Calculated properties

Within DFT-r2SCAN, Al-doped Σ11 (113)[1-10] symmetric tilt grain boundary in fcc Rh (area per solute atom of 0.84 nm²) (remark: this method missed its lab check) is found to have a segregation energy from a substitutional site in bulk Rh (negative if bound) (most stable site) of -0.10 eV.